Simulation summary

| formula | space group | system | method | remark | calculated electronic band gap [eV] | expt. |
|---|---|---|---|---|---|---|
| zinc-blende GeC | F-43m | - | TASK | - | 2.24 | - |
| trigonal potassium silver iridium chloride (K2AgIrCl6) | P-3m1, no. 164 | +1% strain along [1-100], no Poisson relaxation | Hartree-Fock | - | 11.54 | - |
| tetragonal intermetallic LaMnFePb2 | I-4m2, no. 119 | - | HSE | not the ground state | 0.00 | - |
| tetragonal In4SbAsBi2 | I-4, no. 82 | - | WC | - | 0.00 | - |
| ZrVC2 | P63/mmc | - | rSCAN | - | 0.00 | - |
| ilmenite-type LiNbO3 | R-3 | - | HISS | - | 6.45 | LiNbO3 (R3c): optical gap = 3.78 eV |
| hexagonal cesium zinc phosphide (CsZnP) | P6_3/mmc, no. 194 | - | DFT-LDA | - | 0.19 | - |
| Cd2MnCl6 | P-31m | - | HSE | - | 4.33 | - |
| CaY2Ag2Au | I4mm | - | HSE | - | 0.00 | - |
| WNb4 | P-1 | - | HSE | - | 0.00 | - |
| tetragonal rubidium potassium zinc oxide (RbKZnO2) | I4mm, no. 107 | - | AM05 | - | 2.13 | - |
| Cd4SnGeO8 | C2/m | - | r²SCAN | - | 0.79 | - |
| tetragonal cesium lead fluoride (CsPb2F5) | I4/mmm, no. 139 | ε_[100] = -0.8%, uniaxial | GGA-PBEsol | - | 3.59 | - |
| cubic intermetallic NbRhBi | F-43m, no. 216 | - | HISS | - | 0.00 | - |
| rhombohedral potassium sodium bismuth bromide (KNa2BiBr6) | R3, no. 146 | - | WC | - | 3.57 | - |
| ZrInSb2 | Amm2 | - | HSE | - | 0.00 | - |
| rhombohedral indium aluminum arsenide (In3Al2As5) | R3m, no. 160 | - | HSE | - | 1.01 | - |
| CsH2I | Pmmn | - | DSH | - | 7.32 | - |
| monoclinic CsHBrI | Pm, no. 6 | - | evGW@r2SCAN | - | 7.10 | - |
| orthorhombic Ti4CN3 | Amm2, no. 38 | - | PBEsol+DMFT | - | 0.00 | - |
| L12 Pd3Sn | Pm-3m, no. 221 | - | HSEsol | - | 0.00 | - |
| tetragonal intermetallic Ti2ZnSn | I4/mmm, no. 139 | - | HSE12 | - | 0.00 | - |
| rhombohedral cadmium zinc oxide (Cd2Zn3O5) | R3m, no. 160 | - | HSE | - | 1.20 | Cd0.4Zn0.6O (alloy, wurtzite, P63mc): optical gap = 2.95 eV (direct, electrodeposited polycrystalline film, optical transmission) |
| trigonal strontium lead selenide (SrPb2Se3) | P-3m1, no. 164 | - | PBE0-1/3 | - | 2.42 | - |